* trigonal W5TiN6 [P-31m, trigonal]: PET-OMat-S (machine-learned potential) bulk modulus K 356 GPa
* monoclinic C2Ge3Si7 [Cm, monoclinic]: r2SCAN electronic density of states near the Fermi level (within about 0.4 eV) 0.126 states/eV per atom
* orthorhombic CdNiGe8 [C222, orthorhombic]: PET-OMat-S (machine-learned potential) (remark: without LO-TO splitting) ω_max(Γ) 208 1/cm
* monoclinic MnSbSe2I [C2/m, monoclinic], spin-paired calculation: r2SCAN ΔE vs. FM start 2720 meV per Mn atom